Calculated properties

r2SCAN run on amorphous In-Ga oxide (In:Ga = 3:1), H atom (of a hydroxyl; nearest O at 1.007 and 1.71 Å; its O has In at 2.18 Å (which has 5 O), In at 2.25 Å (5 O), In at 2.29 Å (6 O)) at interstitial H (charge +1; as a hydroxyl; nearest metals In at 2.5 Å, In at 2.7 Å, In at 2.7 Å, Ga at 2.8 Å and Ga at 2.9 Å) (remark: such values missed their lab check, which had only other elements; a learned potential made the glass; includes a lasting rearrangement of the glass) finished: ²H quadrupole coupling constant C_Q = 0.180 MHz, η (EFG) = 0.02
r²SCAN-D4/SMD//B3LYP-D4 with no outer waters and a literature proton hydration energy run on loss of H⁺ from [BF2(OH)2]⁻ to give [BOF2(OH)]²⁻ in aqueous solution (remark: the same calculation in ωB97M-V/SMD missed its lab check; the method's mean absolute error on like measurements is 4.0 log units) finished: dissociation constant (pKa, 25 °C) = 29.2
HISS run on InGaZnO4 (P2/m), Ir on Ga's site, with its cations ordered, net spin 0 μB at charge +2 and 1 μB at charge +1 (remark: such values missed their lab check) finished: structural relaxation energy of the q = +2 state from the atomic positions of the q = +1 state = 1.31 eV, dimensionless Huang–Rhys coupling constant S for the defect relaxing in charge state +2 from its charge +1 geometry = 36, effective phonon energy at charge +2, +2/+1 configuration coordinate = 33 meV, structural relaxation energy of the q = +1 state from the atomic positions of the q = +2 state = 1.43 eV, dimensionless Huang–Rhys coupling constant S for the defect relaxing in charge state +1 from its charge +2 geometry = 38, effective phonon energy at charge +1, +2/+1 configuration coordinate = 34 meV
r²SCAN-D4//ωB97X-D3(BJ) run on dissociative electron ionisation of isolated GeF(NH2) (products: GeF, NH2⁺, 2 e⁻) (remark: not checked against measurements) finished: reaction threshold energy from thermochemistry at 0 K = 14.85 eV
HSE06 run on monoclinic HfO2 (P21/c), Co on Hf's site, charge -2, spin 3/2, about C1 symmetry, nucleus: O with 3 Hf at 2.09 to 2.17 Å and 1 Co at 2.29 Å, 2.29 Å from the atom with the most spin finished: net p-electron spin within the atom's projector augmented-wave sphere = 0.016 electrons
HSE06-D3(BJ)//r²SCAN+rVV10 run on hydroxylated α-Al2O3(0001) with 15.3 bridging OH/nm², reaction O-H* + MoOCl4 → O-MoOCl3* + HCl (first ligand exchange), cell cross-section 1.37 nm² parallel to the surface (remark: r2SCAN+rVV10 missed its lab check on barriers; a lower path may exist) finished: activation energy from an intermediate = 0.50 eV, relative energy of the transition state (zero = separated reactants) = -0.55 eV, E_b,rev from an intermediate state = 0.80 eV, overall activation energy, largest rise from any state to a later one, with desorption included = 0.85 eV
ωB97M-V/SMD//B3LYP-D4 with no outer waters and a literature proton hydration energy run on the aqueous equilibrium [Ni(HO2)(H2O)5]⁺ ⇌ [Ni(HO2)(OH)(H2O)4] + H⁺, ligand, in any protonation state: peroxide (remark: this method missed its lab check; the method's mean absolute error on like measurements is 4.1 log units) finished: dissociation constant (pKa, 25 °C) = 10.5, standard free energy of reaction (ΔG°_r, 25 °C) = 59.7 kJ/mol
B3LYP-D4/C-PCM run on fourth transition state in the aqueous cleavage of the Si-Ge bond of SiHF2-GeH3 (a cluster model of SiGe) by F⁻, 3 further explicit waters, etchant at 1 mol/L, associative path; at this point: 2 H transfers finished: silicon–germanium separation along the bond to the leaving group = 5.032 Å, absolute value of the imaginary frequency = 523 cm-1
harmonic transition-state theory on rev-vdW-DF2 run on the reaction Ru(C6H6)(chd)* → Ru(cyclo[CH2CHCHCHCHCH])(C6H6)* + H* on Ru(0001), chd: 1,3-cyclohexadiene (remark: this method missed its lab check on barriers) finished: log10 of the forward rate coefficient in s⁻¹ at 200 °C = 0.7, log10 of the forward rate coefficient in s⁻¹ at 300 °C = 2.8, log10 of the forward rate coefficient in s⁻¹ at 400 °C = 4.2, log₁₀(k_−1/s⁻¹), reverse step, per site with θ = 1 for each reacting adsorbate, T = 300 °C = -20.2, log10 of the reactive sticking coefficient at 300 °C = -0.1
r²SCAN+rVV10 run on aluminum (110) surface, bare before adsorption, with 1.1 × 10¹⁴ S atoms/cm² adsorbed, simulation cell with a 0.90 nm² cross-section parallel to the surface (remark: from a provisional projection) finished: bond-averaged S-Al ICOHP for added S atoms with Al coordination number 2 = -6.03 eV, mean ICOBI per S–Al bond, added S with 2 Al neighbours = 0.89
HSE06 (relaxed in HSE06) run on nitrogen incorporated in place of oxygen in an amorphous In-Zn-O network (In-to-Zn ratio of 1 to 3), O site originally coordinated by three Zn at 1.93, 2.02 and 2.03 Å and one In at 2.11 Å (remark: a learned potential made the glass; not checked against measurements, and a related check on crystals missed; one site in one model) finished: V_O filling energy per ½N2 (charge +2 vacant, -1 occupied, ε_F at the CBM, negative if energy is released) = -0.01 eV
r²SCAN+rVV10//rev-vdW-DF2 run on Ir(111) with adsorbed COH (remark: the same calculation in rev-vdW-DF2 missed its lab check) finished: E_f [CH4(g)/H2O(g)/H2(g) reference] = 0.82 eV
r2SCAN run on C_O in the TiN(001)/a-Al2O3/TiN(001) stack, d = 2.1 Å from the electrode's outermost plane, interface 1, 3 Al + 1 Ti coordination, 8.6×10¹³ cm^-2 (remark: one site in one model; includes a wider rearrangement of the stack; not checked against measurements) finished: defect formation energy at the Fermi energy of the electrode relative to graphite and O2 molecules = 6.35 eV
ωB97M-V//ωB97X-D3(BJ) run on gaseous Ge(SiH3)2, name: bis(silyl)germanium finished: Ge 4p weight in the excess-electron MO of the relaxed anion = 86 %, H 1s weight in the excess-electron MO of the relaxed anion = 9 %, r_rms of the extra electron's orbital in the relaxed anion = 2.0 Å
DD-PBE0 on r²SCAN geometries run on interstitial La in amorphous Al2SiO5, mean over the most stable site of each cell (remark: not checked against measurements; a learned potential made the glass; charge or spin leaves the guest in some cells) finished: transition level ε(+/0) measured from the VBM = 5.72 eV
HSE06 ΔSCF run on La-doped HfO2/SiO2 gate stack on Si(001), O atom (bonded to 1 Si at 1.61 Å and 1 Hf at 1.96 Å with an angle of 133°; 1.3 Å into the amorphous SiO2 from the SiO2/HfO2 interface nearest the channel's lower face) in a stack (remark: atoms' shifts narrowly missed their lab check; one small model of the interface) finished: O 1s core-electron binding-energy shift ΔE_b against the interior average of the amorphous SiO2 on the top face of the channel = -1.10 eV
transition-state theory on rev-vdW-DF2//r²SCAN+rVV10 run on (110) ZnF2 surface, ligand transfer F* + AlCl(CH3)2 → Cl* + AlF(CH3)2, which hands Cl to a top Zn atom (originally bonded to 5 F), simulation cell with a 1.65 nm² cross-section parallel to the surface (remark: r2SCAN+rVV10 missed its lab check on barriers; a higher saddle may lie on the way; a lower path may exist; the products lie above the transition state) finished: common logarithm of the elementary-step rate constant in s⁻¹ at 150 °C, referenced to the adsorbed state = 8.1, common logarithm of the elementary-step rate constant in s⁻¹ at 250 °C, referenced to the adsorbed state = 8.8, common logarithm of the elementary-step rate constant in s⁻¹ at 350 °C, referenced to the adsorbed state = 9.4
CCSD(T)//ωB97X-D3(BJ) run on gaseous AlMe, name: methylaluminium finished: vertical ionization potential = 7.88 eV, ionization energy (adiabatic) = 7.85 eV
PBE0-D3(BJ)//ωB97X-D3(BJ) run on gas-phase dissociative ionization e⁻ + GaCl(NMe3) → Ga(NMe3) + Cl⁺ + 2 e⁻ (remark: not checked against measurements) finished: reaction threshold energy from thermochemistry at 0 K = 17.75 eV
RPBE + dilute-defect thermodynamics run on Al2Sc (No. 227), Al interstitial (remark: not checked against measurements; a host atom left its site as it relaxed) finished: effective E_f of the defect in stoichiometric material at low T = 3.51 eV
RPBE on r²SCAN+rVV10 geometries run on a shorted capacitor of tetragonal (P4mm) PbTiO3 (001) between Pt(001) electrodes, 21 cation planes thick, ending in PbO, fcc Pt strained to fit the film, abrupt single-domain model (remark: the same calculation in r2SCAN+rVV10 missed its lab check; includes any change in the interface's bonding) finished: electron barrier change ΔΦ_n upon polarization switching (away from the electrode minus toward it) = 0.33 eV
ωB97M-V//ωB97X-D3(BJ) run on gas-phase adduct of Co(CO)3 with H2O preceding oxidative addition to form CoH(OH)(CO)3, doublet state (remark: not checked against measurements) finished: enthalpy relative to the separated reactants at 298 K = -24.9 kJ/mol
r²SCAN+rVV10 run on GeO2 in non-crystalline form, reaction Ge-O + H2O → Ge-OH + H-O of one molecule with one Ge-O bond, at one 1.77 Å bond picked for a low transition state and for a low product, with the attacked Ge bonded to 4 O, and the leaving O to 2 Ge at an angle of 114° to the bond, at the transition state (remark: a learned potential made the glass) finished: magnitude of the imaginary frequency with all other glass atoms fixed = 898 cm-1, d(Ge–O) between the attacked and leaving atoms = 2.06 Å, r(Ge_attacked–O_molecule) = 1.89 Å, distance of the transferred hydrogen atom from the molecule's oxygen atom = 1.21 Å, distance of the transferred hydrogen atom from the leaving oxygen atom = 1.23 Å
rev-vdW-DF2 run on substitutional Sn at a site 1.5 Å below the W(100) surface (remark: this method missed its lab check on pure metals) finished: substitutional energy of Sn at the W site (reference states: crystalline α-Sn and W) = 1.39 eV, E_seg (vs. equivalent site 4.6 Å deep, negative when this site is preferred) = -0.75 eV